* cubic indium monophosphide (F-43m), pair made of a tin dopant on an indium site and a beryllium dopant on an indium site (Sn_In–Be_In): HSE (remark: shallow levels aren't counted) only stable charge 0 e
* Ag1 Ca1 Sb1 Te3 (P2_1/m), lithium dopant on a calcium site (Li_Ca), in the growth that favours it most: r2SCAN+rVV10 with HSE06 band edges formation energy with Fermi level in mid gap -0.20 eV